Calculated properties

formula, space group, theory, extinction coefficient k of the film at 365 nm, Re(ñ) of the film at 365 nm
cubic ZrOsSb, F-43m, "r2SCAN, with independent particles", 2.14, 3.65
W5Pd2Si10Bi2, I4/mmm, "r2SCAN, with independent particles", 2.34, 3.69
triclinic MgNi3O7, P-1, "r2SCAN, with independent particles", 2.57, 2.63
monoclinic MgTaVRhIr2Sb3, Cm, "r2SCAN with the gap of HSE06, with independent particles", 2.59, 3.93
orthorhombic CuPd3O4, Cmmm, "r2SCAN+U, with independent particles", 1.70, 2.30
Er7Ir2Se2, Imm2, "r2SCAN, with independent particles", 1.84, 2.70
Ag3Ge5As2P4, I-42m, "r2SCAN with the gap of HSE06, with independent particles", 2.54, 4.01
orthorhombic Ti3TaFe2NiIrAs4, Pmm2, "r2SCAN with the gap of HSE06, with independent particles", 2.75, 3.99